DFT results

zinc-blende gallium arsenide (#216), Ir in an interstitial position, N↑ − N↓ equivalent to 1 μB at q = +2 and 2 μB at q = +1 by DD-r2SCAN (remark: the spin is unsure; such values missed their lab check) -> vertical emission energy for radiative capture of an electron by the defect in charge state +2 1.06 eV, vertical photoionisation energy for electron release from charge state +1 1.26 eV, photon energy of vertical emission on hole capture at charge +1, if radiative 0.09 eV, vertical absorption energy for exciting a valence band electron to the defect at charge +2 0.29 eV
pristine Cu(111), ordered monolayer of the carboxylic acid C12H22O2 (R-COOH → RCOO* + ½ H2, R = undec-10-enyl), 3.64 molecules per square nanometre, with 1 in the computational cell by rev-vdW-DF2 (remark: this kind of calculation missed its lab check; such changes were mostly too negative) -> work function shift relative to the uncoated surface -0.67 eV
*CF$_{2}$O → *CFO + *F over Rh(211) by optB88-vdW//rev-vdW-DF2 (remark: not checked against measurements) -> reaction energy relative to isolated adsorbed species, without coadsorbate interactions -1.04 eV
the second intermediate in the aqueous cleavage of the Si-O bond of SiF3-OSi(OH)3 (a cluster model of SiO2) by F⁻ with NH4⁺, 3 further explicit waters, etchant at 1 mol/L, its parts already together, associative path; at this point: adduct by B3LYP-D4/C-PCM -> Si–O(leaving group) distance 1.712 Å
transition state for the oxidative addition reaction Ru(CO)$_{3}$ + H$_{2}$ → RuH$_{2}$(CO)$_{3}$ in the gas phase, step 2 of 2 on the singlet surface by ωB97X-D3(BJ) -> internuclear distance R(H-H) of the bond that undergoes scission 0.83 Å, Mayer bond order of the breaking H–H bond 0.67, Ru–H distance (bond formed in the reaction) 1.81 Å, Mayer bond order (MBO) of the Ru–H bond created during the reaction 0.28
polar orthorhombic (Pca21) HfO2 with Lu on 3.12% of the cation sites and Nb on 3.12% of the cation sites, stress-free, one quasi-random Hf30LuNbO64 cell by LDA (remark: not checked against measurements) -> unit-cell edge length a 5.184 Å, b-axis lattice constant 4.979 Å, lattice constant c 5.000 Å
amorphous Si3N4 with 4.3 NH2 and 4.3 NH per nm², reaction [C4H11O3Si]* + Mo(CO)6 → [C4H11O3Si]Mo(CO)5* + CO at a full inhibitor layer of butyltrihydroxysilane (bound by Si(nBu)(OH)3 + NH2* → SiC4H11O3* + NH3; 3.4 per nm²), less one molecule per cell,, 1.16 nm² cell, gas at 10 Pa by transition-state theory on ωB97M-V//r2SCAN+rVV10 (remark: not checked against measurements; an unconfirmed saddle; its edge-sharing tetrahedra may be unusually reactive; one patch of a glass that a learned potential made; the reference layer relaxed to a lower form; the slab has a lower form; with estimated vibrations) -> Arrhenius activation energy for reaction from the adsorbed state (250 °C) 1.39 eV, log10[k(250 °C)/s⁻¹] for the adsorbed precursor state reacting -1.7, log10 of the reverse rate constant in s⁻¹ at 250 °C 6.0, log10 of the fraction of impinging molecules that react at 250 °C -10.7
PdTl$_{2}$ (#140), r2SCAN-relaxed structure by HSE06 + Boltzmann transport with a constant relaxation time (remark: the same calculation in r2SCAN missed its lab check on Hall coefficients for a constant mean free path; the mean Hall coefficient's sign depends on the scattering that is assumed) -> weak-field ordinary Hall coefficient at 295 K with the magnetic field along the a axis 0.727 ×10⁻¹⁰ m³/C, ordinary Hall coefficient R$_{0}$ in the low-field limit (T = 295 K, H ∥ c, negative for electrons) -1.18 ×10⁻¹⁰ m³/C, ordinary Hall effect (OHE) coefficient averaged over orientations at 295 K (weak field, negative for electrons) 0.090 ×10⁻¹⁰ m³/C
hexafluoroacetylacetone (enol) adsorbed on hydroxylated α-Al2O3(0001), with 15.3 bridging OH per nm², coverage 0.73 per nm², reacted: split into C5HO2F6 (unbound) and H (on O), 1 O-H bond opened by rev-vdW-DF2//r2SCAN+rVV10 (remark: not checked against measurements; other products may be lower) -> energy change on reactive adsorption of the gas-phase molecule (negative if exothermic) -1.11 eV
gaseous TaH, name: tantalum monohydride by PBE0-D3(BJ)//ωB97X-D3(BJ) (remark: not checked against measurements; a ground state's spin is unsure) -> vertical electron affinity 0.85 eV, EA (adiabatic) 0.89 eV
c-indium oxide, P-for-O substitution, q = +1 by r2SCAN -> O Bader charge (one atom, 1.7 Å from the defect center) -1.41 e, In Bader charge (one atom, 2.3 Å from the defect center) 1.63 e, mean Bader charge on 2 In atoms at 2.5 Å from the defect centre 1.77 e, mean Bader charge on 2 O atoms at 3.0 Å from the defect centre -1.28 e, O Bader charge (one atom, 3.1 Å from the defect center) -1.28 e, partial charge q from Bader analysis of one In atom 3.3 Å away from the defect center, the lower in signed value of 2 types there 1.87 e
amorphous gallium-zinc oxide (2:1 Ga:Zn), O atom (bonded to 2 Ga and 2 Zn at 1.90 to 2.19 Å), sample 1, generated by quenching, no defect introduced by LAK on r2SCAN geometries (remark: such values missed their lab check; a learned potential made the glass) -> C_Q(¹⁷O) -3.53 MHz